First-principles data

Calculations on an In atom (neighbours O at 2.09, 2.10, 2.14, 2.26 and 2.35 Å; nearest metal Ga at 3.08 Å; 2.47 Å from the defect) at an O vacancy holding one H (charge 0; as H on metal; the missing O was bonded to 1 In and 2 Ga; nearest metals Ga at 1.8 Å, Ga at 1.9 Å, In at 2.5 Å, In at 3.3 Å and Ga at 3.4 Å) in a-In-Ga-O (cation ratio In:Ga = 1:2) with LAK on r²SCAN geometries (remark: a learned potential made the glass; this form is never the stable one in HSE06) yield a l = 0 component of the spin population in the atom's PAW augmentation sphere of 0.020 electrons, a p-projected spin density integrated over the atomic PAW sphere of 0.030 electrons and a d-orbital spin population in the atom's PAW sphere of 0.010 electrons. With LAK on r²SCAN geometries, we obtain for a Ga atom (neighbours O at 1.86, 1.87, 1.89 and 1.94 Å; nearest metal Ga at 2.86 Å; 1.79 Å from the defect) at an O vacancy with one H 2.9 Å away (charge 0; as H on metal; the missing O was bonded to 3 Ga; the metals nearest to the vacant site are Ga at 1.7 Å, Ga at 1.8 Å, Ga at 2.2 Å, Ga at 3.4 Å and Ga at 3.4 Å) in a-Ga-Zn-O (cation ratio Ga:Zn = 5:1) (remark: a learned potential made the glass; this form is never the stable one in HSE06) a l = 0 component of the spin population in the atom's PAW augmentation sphere of 0.012 electrons, a p-projected spin density integrated over the atomic PAW sphere of 0.027 electrons and a d-orbital spin population in the atom's PAW sphere of 0.020 electrons. Calculations on an In atom (neighbours O at 2.11, 2.15, 2.18, 2.19, 2.20 and 2.30 Å; nearest metal In at 3.16 Å; 5.14 Å from the defect) at an O vacancy holding one H (charge 0; as H on metal; the missing O was bonded to 2 In and 1 Ga; nearest metals In at 2.1 Å, Ga at 2.2 Å, In at 2.4 Å, Zn at 3.8 Å and In at 3.9 Å) in amorphous In-Ga-Zn-O (In:Ga:Zn = 10:1:1) with LAK on r²SCAN geometries (remark: a learned potential made the glass; it may ionize in a larger cell; this form is never the stable one in HSE06) yield a l = 0 component of the spin population in the atom's PAW augmentation sphere of 0.002 electrons, a p-projected spin density integrated over the atomic PAW sphere of 0.000 electrons and a d-orbital spin population in the atom's PAW sphere of 0.000 electrons. With HSE06 on r²SCAN geometries, we obtain for an O atom (neighbours Ga at 1.84 Å (which has 4 O), Ga at 1.85 Å (4 O), Ga at 2.14 Å (3 O); 3.83 Å from the defect) at an O vacancy holding one H (charge 0; as H on metal; the missing O was bonded to 2 Ga and 1 Zn; nearest metals Ga at 1.8 Å, Zn at 2.0 Å, Ga at 2.4 Å, Ga at 2.6 Å and Zn at 3.2 Å) in amorphous Ga-Zn oxide (Ga:Zn = 2:1) (remark: a learned potential made the glass; it may ionize in a larger cell; this form is never the stable one in HSE06) a l = 0 component of the spin population in the atom's PAW augmentation sphere of 0.011 electrons and a p-projected spin density integrated over the atomic PAW sphere of 0.038 electrons. Calculations on a Zn atom (neighbours O at 1.90, 1.98 and 2.01 Å; nearest metal Zn at 2.72 Å; 1.9 Å from the defect) with the most spin in its sphere at an O vacancy with one H 4.0 Å away (charge 0; as H on metal; the missing O was bonded to 4 Zn; the metals nearest to the vacant site are Zn at 1.7 Å, Zn at 1.9 Å, Zn at 2.0 Å, In at 2.5 Å and Zn at 3.2 Å) in amorphous In-Ga-Zn-O (In:Ga:Zn = 5:1:6) with LAK on r²SCAN geometries (remark: a learned potential made the glass; it may ionize in a larger cell; this form is never the stable one in HSE06) yield a l = 0 component of the spin population in the atom's PAW augmentation sphere of 0.059 electrons, a p-projected spin density integrated over the atomic PAW sphere of 0.057 electrons and a d-orbital spin population in the atom's PAW sphere of -0.001 electrons. With LAK on r²SCAN geometries, we obtain for an O atom (neighbours Ga at 1.87 Å (which has 5 O), Ga at 1.90 Å (4 O), Ga at 1.90 Å (3 O); 2.95 Å from the defect) at an O vacancy with one H 2.3 Å away (charge 0; as H on metal; the missing O was bonded to 1 In and 2 Ga; the metals nearest to the vacant site are Ga at 1.7 Å, Ga at 2.0 Å, In at 2.2 Å, Zn at 3.1 Å and Ga at 3.2 Å) in amorphous In-Ga-Zn-O (In:Ga:Zn = 1:4:1) (remark: a learned potential made the glass; this form is never the stable one in HSE06) a l = 0 component of the spin population in the atom's PAW augmentation sphere of 0.007 electrons and a p-projected spin density integrated over the atomic PAW sphere of 0.046 electrons. With r2SCAN, we obtain for a Zn atom (neighbours O at 1.90, 1.95 and 2.05 Å; nearest metal Zn at 2.85 Å; 2.08 Å from the defect) with the most spin in its sphere at an O vacancy holding one H (charge 0; as H on metal; the missing O was bonded to 1 Ga and 2 Zn; nearest metals Ga at 1.7 Å, Zn at 2.0 Å, Zn at 2.1 Å, Ga at 2.9 Å and Zn at 3.3 Å) in a-Ga-Zn-O (cation ratio Ga:Zn = 1:1) (remark: a learned potential made the glass; it may ionize in a larger cell; this form is never the stable one in HSE06) a l = 0 component of the spin population in the atom's PAW augmentation sphere of 0.114 electrons, a p-projected spin density integrated over the atomic PAW sphere of 0.073 electrons and a d-orbital spin population in the atom's PAW sphere of -0.008 electrons. With HSE06 on r²SCAN geometries, we obtain for an In atom (neighbours O at 2.07, 2.15, 2.18, 2.20, 2.27 and 2.28 Å; nearest metal Ga at 3.20 Å; 6.24 Å from the defect) at an O vacancy holding one H (charge 0; as H on metal; the missing O was bonded to 3 In and 1 Ga; nearest metals Ga at 2.1 Å, In at 2.5 Å, In at 2.7 Å, In at 3.2 Å and In at 3.2 Å) in a-In-Ga-O (cation ratio In:Ga = 1:1) (remark: a learned potential made the glass; this form is never the stable one in HSE06) a l = 0 component of the spin population in the atom's PAW augmentation sphere of 0.003 electrons, a p-projected spin density integrated over the atomic PAW sphere of 0.001 electrons and a d-orbital spin population in the atom's PAW sphere of 0.000 electrons.